With HSE06, we obtain for the S_C–O_C pair in 4H-SiC (minimum-energy configuration at every charge state) (remark: not checked against measurements) a P_min (q = 0), lowest principal value of the elastic dipole tensor Pij (P > 0 for expansion) of 8.2 eV, an intermediate eigenvalue of the elastic dipole tensor in charge state 0 (positive for lattice expansion) of 20.4 eV and a largest eigenvalue of the defect force-dipole tensor at charge 0 (positive when the defect expands the lattice) of 34.4 eV.